Simulation summary

With HSE06, we obtain for the (010) face of orthorhombic AuAsTe [Pnma, #62] (film 9.0 angstroms in thickness) a computed VBM–CBM gap of 0.19 eV. With PBEsol, we obtain for the (100) face of orthorhombic PtSnSe [Pca21, #29] (film 6.3 angstroms in thickness) a surface energy γ of 0.91 J/m^2. With PET-OMat-S (machine-learned potential), we obtain for β-FeSi2 a formation energy per atom of -0.43 eV/atom. In experiments on it, the formation enthalpy is -19.4 kcal/mol (β-lebeauite, 298 K). With HSE06, we obtain for a neutral Bi vacancy in Sr2HgPBi [P21/m] (30-atom cell, from the pure elements) (remark: doubtful: it includes the strain energy of another functional's geometry) a formation energy of 1.75 eV.